| compound | case | method | remark | energy change on moving the solute from an interstitial site in bulk Mo to the most stable segregation site [eV] |
|---|---|---|---|---|
| B at the bcc Mo Σ9 (114)[1-10] symmetric tilt GB | A = 0.84 nm² per solute | r2SCAN | this method missed its lab check | -3.45 |